Computed values

Task: estimate the r2SCAN result for La2PdGa7 [P4mm].
Answer: ΔH_f -0.70 eV/atom

Q: What does r2SCAN give for Gd2RhAu [Amm2]?
A: The average Bader volume of Gd is 18.3 Å3, the average Bader volume of Rh is 27.0 Å3 and the average Bader volume of Au is 28.3 Å3.